Calculated properties

[r2SCAN+rVV10] CsPd2Sb in Pmmn: difference in %R between polarizations (λ = 633 nm) = 36 points
[r²SCAN] HfN in #194: difference in %R between polarizations (λ = 633 nm) = 13 points, ⟨ε2^inter⟩ (λ = 800–2500 nm) = 29.0, average 700–1350 nm optical absorption per particle volume for a small spherical nanoparticle in water = 2.68 μm² per μm³, average 400–700 nm optical absorption per particle volume for a small spherical nanoparticle in water = 24.8 μm² per μm³
[r²SCAN] Hf7N8 in #2, wavelength: 633, thickness: 10: difference in %R between polarizations (λ = 633 nm) = 11 points
[r²SCAN] La2SI2 in #166: difference in %R between polarizations (λ = 633 nm) = 27 points